{"formula": "model Mo native-oxide surface (amorphous MoO3, 4.1 OH sites/nm²) with respect to amorphous SiO2 (4.1 OH sites/nm²)", "case": "initial uptake of HfCl4 after the inhibitor butylphosphonic acid (100 Pa; a full layer wherever it stays), precursor supplied at 10 Pa", "xc": "transition-state theory on rev-vdW-DF2//r²SCAN+rVV10 (no better than guessing on published processes)", "remark": "this method missed its lab check on sticking probabilities; first steps on ideal surfaces, not a film's selectivity; one patch of a glass that a learned potential made; the slab has a lower form; this approach missed its lab check on selectivity; uptake on SiO2 may be too high; uptake on oxidised Mo is rough", "log₁₀ of the uptake selectivity ratio, oxidized Mo over SiO2, at 150 °C": 0.0, "log₁₀ of the uptake selectivity ratio, oxidized Mo over SiO2, at 250 °C": 0.0, "log₁₀ of the uptake selectivity ratio, oxidized Mo over SiO2, at 350 °C": 0.0}